First-principles data

According to r²SCAN, CaZrP [P4/nmm, tetragonal] has a Ca 3d contribution to N(EF) in states per eV per Ca atom of 0.12, a Zr 4d contribution to N(EF) in states per eV per Zr atom of 0.56 and a P 3p contribution to N(EF) in states per eV per P atom of 0.025.

At the r²SCAN level, Ni₄CuGa₃ [P4/mmm, tetragonal] shows a Ni 3d contribution to N(EF) in states per eV per Ni atom of 0.75, a Cu 3d contribution to N(EF) in states per eV per Cu atom of 0.14, a Ga 4s contribution to N(EF) in states per eV per Ga atom of 0.034 and a Ga 4p contribution to N(EF) in states per eV per Ga atom of 0.33.

At the r²SCAN level, ScMg₄Zr [Pmmm, orthorhombic] shows a Sc 3d contribution to N(EF) in states per eV per Sc atom of 1.45 and a Zr 4d contribution to N(EF) in states per eV per Zr atom of 1.83.

According to r²SCAN, alpha-Ti has a Ti 3d contribution to N(EF) in states per eV per Ti atom of 0.73.

At the r²SCAN level, Nb₂MoRh [P4/mmm, tetragonal] shows a Nb 4d contribution to N(EF) in states per eV per Nb atom of 0.82, a Mo 4d contribution to N(EF) in states per eV per Mo atom of 0.31 and a Rh 4d contribution to N(EF) in states per eV per Rh atom of 0.90.

According to r²SCAN, Ta13W3 [Amm2] has a Ta 5d contribution to N(EF) in states per eV per Ta atom of 0.93 and a W 5d contribution to N(EF) in states per eV per W atom of 0.71.

According to r²SCAN, Mg₁₅Sb [P6̄m2, hexagonal] has a Sb 5s contribution to N(EF) in states per eV per Sb atom of 0.014 and a Sb 5p contribution to N(EF) in states per eV per Sb atom of 0.37.

According to r²SCAN, La₂YGa₄ [Immm, orthorhombic] has a La 5d contribution to N(EF) in states per eV per La atom of 1.14, a La 4f contribution to N(EF) in states per eV per La atom of 0.081, an Y 4d contribution to N(EF) in states per eV per Y atom of 0.83, a Ga 4s contribution to N(EF) in states per eV per Ga atom of 0.014 and a Ga 4p contribution to N(EF) in states per eV per Ga atom of 0.32.

At the r²SCAN level, Y11Ir5O28 [P1] shows an Y 4d contribution to N(EF) in states per eV per Y atom of 0.016, an Ir 5d contribution to N(EF) in states per eV per Ir atom of 0.63 and an O 2p contribution to N(EF) in states per eV per O atom of 0.066.

At the r²SCAN level, Co₆ZnGa₅ [Cmmm, orthorhombic] shows a Co 3d contribution to N(EF) in states per eV per Co atom of 0.39, a Zn 3d contribution to N(EF) in states per eV per Zn atom of 0.014, a Ga 4s contribution to N(EF) in states per eV per Ga atom of 0.007 and a Ga 4p contribution to N(EF) in states per eV per Ga atom of 0.088.

According to r²SCAN, Zr₄RhPd₃ [Pm, monoclinic] has a Zr 4d contribution to N(EF) in states per eV per Zr atom of 0.98, a Rh 4d contribution to N(EF) in states per eV per Rh atom of 0.20 and a Pd 4d contribution to N(EF) in states per eV per Pd atom of 0.13.

At the r²SCAN+rVV10 level, Ag₂ICl₂ [Immm, orthorhombic] shows an Ag 4d contribution to N(EF) in states per eV per Ag atom of 0.32, an I 5p contribution to N(EF) in states per eV per I atom of 0.70 and a Cl 3p contribution to N(EF) in states per eV per Cl atom of 0.28.

At the r²SCAN level, Ti₂Cr₄C₃As₃ [C2/c, monoclinic] shows a Ti 3d contribution to N(EF) in states per eV per Ti atom of 0.37, a Cr 3d contribution to N(EF) in states per eV per Cr atom of 0.56, a C 2p contribution to N(EF) in states per eV per C atom of 0.087, an As 4s contribution to N(EF) in states per eV per As atom of 0.011 and an As 4p contribution to N(EF) in states per eV per As atom of 0.18.

At the r²SCAN level, ordered W₀.₅Mo₀.₅Cr [P4/mmm, tetragonal] shows a W 5d contribution to N(EF) in states per eV per W atom of 0.25, a Mo 4d contribution to N(EF) in states per eV per Mo atom of 0.30 and a Cr 3d contribution to N(EF) in states per eV per Cr atom of 0.53.

According to r²SCAN, ScMgIrZn [F4̄3m, cubic] has a Sc 3d contribution to N(EF) in states per eV per Sc atom of 0.79, an Ir 5d contribution to N(EF) in states per eV per Ir atom of 0.45 and a Zn 3d contribution to N(EF) in states per eV per Zn atom of 0.012.

At the r²SCAN level, Mg₃ZnSn₃ [Cmmm, orthorhombic] shows a Zn 3d contribution to N(EF) in states per eV per Zn atom of 0.007, a Sn 5s contribution to N(EF) in states per eV per Sn atom of 0.057 and a Sn 5p contribution to N(EF) in states per eV per Sn atom of 0.47.